Calculated properties

formula  case  method  remark  lg(D / cm² s⁻¹) at 100 °C for q = +2  lg(D / cm² s⁻¹) at 200 °C for q = +2  lg(D / cm² s⁻¹) at 300 °C for q = +2  lg(D / cm² s⁻¹) at 400 °C for q = +2
vacant O site in amorphous InGaZnO4 (270 K/ps quench)  N = 168 atoms, sample 4  HISS + transition-state theory with r²SCAN prefactors  a learned potential made the glass; not checked against measurements; corrected for the glass's own relaxation  -26.3  -20.9  -17.4  -15.0